The recoil ejection of SiBr from the surface of p(2×2)-reconstructed Si(100) slab (initially adsorbate-free, tilted dimers) with HBr added at an areal density of 0.8 nm⁻² (kick along the outward normal to the group SiBr as a whole, which has 3 Si-Si bonds to the surface and whose Si lies 2.09 Å below the highest atom, 1.18 nm² cell at 0 K, one trajectory after a recoil of 17.86 eV) was studied in r2SCAN molecular dynamics, where its kinetic energy of the SiBr along the normal (at 9.28 fs) equals 16.91 eV, its kinetic energy of the SiBr along the normal (at 18.97 fs) equals 14.81 eV, its kinetic energy of the SiBr along the normal (at 28.92 fs) equals 12.79 eV, its kinetic energy of the SiBr along the normal (at 39.22 fs) equals 11.53 eV, its kinetic energy of the SiBr along the normal (at 51.72 fs) equals 10.46 eV and its kinetic energy of the SiBr along the normal (at 62.96 fs) equals 9.57 eV.